Calculated properties

Task: estimate the r2SCAN+rVV10//rev-vdW-DF2 result for the reaction Ta(CH3)3* → Ta(CH3)2* + CH3* on Si-terminated TaSi2(10-12) (remark: the same calculation in rev-vdW-DF2 missed its lab check; the surface itself rearranges).
Answer: activation energy from the adsorbed reactant 0.55 eV

Task: estimate the rev-vdW-DF2//r2SCAN+rVV10 result for the reaction OH(surface) + 1/2 F2(g) → F(surface) + 1/2 O2(g) + 1/2 H2(g) on F-substituted a-HfO2, 3.3 of the initial 6.7 OH per nm² exchanged for F (A = 1.20 nm² per surface cell) (remark: not checked against measurements; a rebuilt layer, which a real surface needn't reach; one patch of a glass that a learned potential made).
Answer: ΔE_r averaged over coverage from 0 to this value -0.79 eV